1. methylated a-SiO<sub>2</sub> (SiOCH model) with 2.8 Si-CH<sub>3</sub> and 1.4 OH per nm², dichlorodimethylsilane adsorbed, simulation cell cross-section 1.45 nm²: optB88-vdW//r2SCAN+rVV10 (remark: not checked against measurements; one patch of a glass that a learned potential made; the slab may have a lower form) adsorption energy for molecular (undissociated) adsorption, negative if favorable -0.77 eV
2. a-HfO<sub>2</sub> with an OH site density of 6.7 sites/nm², pentanenitrile adsorbed, simulation cell cross-section 1.19 nm²: ωB97M-V//r2SCAN+rVV10 (remark: not checked against measurements; one patch of a glass that a learned potential made) adsorption energy for molecular (undissociated) adsorption, negative if favorable -1.23 eV
3. amorphous Al2O3 with 7.2 OH per nm², Mo(CO)6 adsorbed on a full inhibitor layer of (dimethylamino)dimethyl(octyl)silane (bound by SiMe2(nOct)(NMe2) + H* → SiC10H23* + C2H7N; 2.7 per nm²), less one molecule per cell,, 1.11 nm² cell: HSE06-D3(BJ)//r2SCAN+rVV10 (remark: not checked against measurements; one patch of a glass that a learned potential made; the slab has a lower form) adsorption energy for molecular (undissociated) adsorption, negative if favorable -0.62 eV
4. clean ruthenium (0001) surface, dicarbonyl(cyclopentadienyl)(ethyl)ruthenium adsorbed on a full inhibitor layer of (dimethylamino)trimethylsilane (bound by SiMe3(NMe2) → SiC5H14N* + ½ H2; 1.9 per nm²), less one molecule per cell,, simulation cell cross-section 1.57 nm²: r2SCAN+rVV10 (remark: not checked against measurements) adsorption energy for molecular (undissociated) adsorption, negative if favorable -3.27 eV
5. bare W(110), Mo(CO)6 adsorbed on a full inhibitor layer of 1,2,4-triazole (bound by triazole → C2H3N3*; 2.7 per nm²), less one molecule per cell,, 1.48 nm² cell: r2SCAN+rVV10 (remark: not checked against measurements) adsorption energy for molecular (undissociated) adsorption, negative if favorable -5.17 eV
6. O-covered TiN(111) (1 ML O in the sites the next N layer would occupy), 1/3 of the O carrying H, (cyclopentadienyl)trimethoxohafnium adsorbed, simulation cell cross-section 0.93 nm²: rev-vdW-DF2//r2SCAN+rVV10 (remark: not checked against measurements; crowded by its periodic images) adsorption energy for molecular (undissociated) adsorption, negative if favorable -1.35 eV
7. amorphous Si3N4 with 4.3 NH2 and 4.3 NH per nm², tetrakis(ethylmethylamido)hafnium adsorbed on a full inhibitor layer of acetylacetone (enol) (bound by Hacac + NH2* → C5H7O2* + NH3; 3.4 per nm²), less one molecule per cell,, 1.16 nm² cell: ωB97M-V//r2SCAN+rVV10 (remark: not checked against measurements; crowded by its periodic images; one patch of a glass that a learned potential made; the slab has a lower form) adsorption energy for molecular (undissociated) adsorption, negative if favorable -1.22 eV
8. clean molybdenum (110) surface, trichloro(cyclopentadienyl)hafnium adsorbed, simulation cell cross-section 1.12 nm²: optB88-vdW//r2SCAN+rVV10 (remark: not checked against measurements; the adsorbed molecule has a nearly broken bond) adsorption energy for molecular (undissociated) adsorption, negative if favorable -2.82 eV